Formula & Symmetry & Case & Theory & Remark & Result \\
\hline
SrCuCrAs2 & I-4m2 & - & WC & doubtful: it includes the strain energy of another functional's geometry & formation enthalpy -0.53 eV per atom \\
CaY4Pt5 & - & (101) film, parent-cubic {510} orientation, thickness of about 10 Å, with replacement of the outermost platinum by palladium & HSE & - & electronic density of states near the Fermi level (within about 0.2 eV) 0.458 states/eV per atom \\
Y3Zn & P4/mmm, No. 123 & - & HISS & - & electronic density of states near the Fermi level (within about 0.4 eV) 0.917 states/eV per atom \\
PtNiAl2 & I-4m2, No. 119 & neutral antisite aluminum on the platinum sublattice (Al(Pt)), supercell size: 36 atoms & r²SCAN & - & electronic density of states near the Fermi level (within about 0.4 eV) 0.216 states/eV per atom \\
(11-20) VZrCN surface & R-3m, No. 166 & 6.2 Å thick film & LDA & - & work function φ 3.83 eV \\
Pb3Hf2SnO9 & P3m1, No. 156 & substitutional phosphorus impurity at the oxygen site (P(O)) (site 2 of 3), 1 of 18 replaced & BLYP & doubtful & calculated maximum gap around the Fermi energy 0.732 eV \\
Ca2Pt2Ga & P-1 & Li substituting for Ga, 1 in 6 & AM05 & doubtful: it includes the strain energy of another functional's geometry & substitution energy 1.10 eV \\
Ca2In3 & Fdd2, No. 43 & - & r²SCAN & - & formation enthalpy -0.53 eV per atom \\